DFT results

When Ba2CaAg6 (space group P6/mmm, hexagonal) is calculated with DFT-r2SCAN, the absolute value of the nuclear quadrupole coupling constant of calcium is 0.316 MHz, the max. NQR freq. (Ca) is 0.068 MHz, the electric field gradient Vzz at Ag is 8.14 ×10²¹ V/m² and the quadrupole asymmetry parameter for silver is 0.48.

We ran DFT-r2SCAN on KBrF6 (space group R-3m) and found that its absolute value of the nuclear quadrupole coupling constant of bromine is 10.7 MHz, its max. NQR freq. (Br) is 5.37 MHz, its electric field gradient Vzz at F is 20.1 ×10²¹ V/m² and its quadrupole asymmetry parameter for fluorine is 0.08.

We ran r2SCAN+rVV10 on Tl2CeSe2Cl2 (space group I4/mmm, tetragonal) and found that its absolute value of the nuclear quadrupole coupling constant of chlorine is 7.24 MHz and its max. NQR freq. (Cl) is 3.62 MHz.

When V4GaGeN2 (space group P-6m2) is calculated with DFT-r2SCAN, the absolute value of the nuclear quadrupole coupling constant of germanium is 90.0 MHz, the max. NQR freq. (Ge) is 15.0 MHz, the electric field gradient Vzz at N is 0.14 ×10²¹ V/m², the quadrupole asymmetry parameter for nitrogen is 0.00, the absolute value of the nuclear quadrupole coupling constant of nitrogen is 0.067 MHz and the max. NQR freq. (N) is 0.050 MHz.

When LaMg4Cu2 (space group P4_2/mnm, tetragonal) is calculated with DFT-r2SCAN, the absolute value of the nuclear quadrupole coupling constant of magnesium is 4.19 MHz, the max. NQR freq. (Mg) is 1.25 MHz, the electric field gradient Vzz at Cu is 2.81 ×10²¹ V/m², the quadrupole asymmetry parameter for copper is 0.61, the absolute value of the nuclear quadrupole coupling constant of copper is 14.9 MHz and the max. NQR freq. (Cu) is 7.93 MHz.

We ran DFT-r2SCAN on SrScMgPt2 (space group I-4m2, tetragonal) and found that its absolute value of the nuclear quadrupole coupling constant of scandium is 10.4 MHz, its max. NQR freq. (Sc) is 2.23 MHz, its electric field gradient Vzz at Mg is 0.63 ×10²¹ V/m², its quadrupole asymmetry parameter for magnesium is 0.00, its absolute value of the nuclear quadrupole coupling constant of magnesium is 3.03 MHz and its max. NQR freq. (Mg) is 0.908 MHz.

When Tl2CuAsO4 (space group P2_1/c, monoclinic) is calculated with DFT-r2SCAN, the absolute value of the nuclear quadrupole coupling constant of arsenic is 27.9 MHz and the max. NQR freq. (As) is 15.1 MHz.

We ran DFT-r2SCAN on RbNaMoO4 (space group P2_1/m, monoclinic) and found that its absolute value of the nuclear quadrupole coupling constant of sodium is 1.22 MHz, its max. NQR freq. (Na) is 0.632 MHz, its electric field gradient Vzz at Mo is -3.82 ×10²¹ V/m², its quadrupole asymmetry parameter for molybdenum is 0.96, its absolute value of the nuclear quadrupole coupling constant of molybdenum is 2.03 MHz and its max. NQR freq. (Mo) is 0.541 MHz.

When MgZrIn2 (space group P4/mmm, tetragonal) is calculated with DFT-r2SCAN, the absolute value of the nuclear quadrupole coupling constant of zirconium is 1.65 MHz, the max. NQR freq. (Zr) is 0.496 MHz, the electric field gradient Vzz at In is 13.4 ×10²¹ V/m², the quadrupole asymmetry parameter for indium is 0.76, the absolute value of the nuclear quadrupole coupling constant of indium is 250 MHz and the max. NQR freq. (In) is 39.7 MHz.

We ran r2SCAN+rVV10 on Rb2CaThTe4 (space group P2/m, monoclinic) and found that its absolute value of the nuclear quadrupole coupling constant of thorium is 990 MHz and its max. NQR freq. (Th) is 282 MHz.

We ran r2SCAN+U+rVV10 on Tl2MnBr2Cl2 (space group C2/m, monoclinic) and found that its absolute value of the nuclear quadrupole coupling constant of chlorine is 13.3 MHz and its max. NQR freq. (Cl) is 6.72 MHz.

We ran DFT-r2SCAN on Na2Sb(SO4)F3 (space group Cmce, orthorhombic) and found that its absolute value of the nuclear quadrupole coupling constant of sulfur is 1.82 MHz and its max. NQR freq. (S) is 1.01 MHz.